Simulation summary

crystal & space group & case & functional & highest single-atom vibrational wavenumber with all other atoms frozen [cm-1] & Einstein wavenumber along the intermediate principal axis (all other atoms fixed) [cm-1] & ν̃_E (softest axis, all other atoms fixed) [cm-1] \\
\hline
wurtzite AlN & #186 & defect pair of a Si dopant on an Al site and a Sc dopant on an Al site, charge +1, C1 symmetry, atom: the defect's Si, with 4 N as neighbours & DFT-r2SCAN & 573 & 554 & 532 \\